DFT (r2SCAN) run on InAu2SnBi (No. 12) finished: shortest distance between two atoms = 2.759 Å
hybrid DFT (HSE06) run on RbGaP (No. 12) finished: shortest distance between two atoms = 2.461 Å
DFT (r2SCAN) run on Ag5Zn2Ga4 (No. 12) finished: shortest distance between two atoms = 2.676 Å
DFT (PBEsol) run on Ga2I3 (No. 14) finished: shortest distance between two atoms = 2.402 Å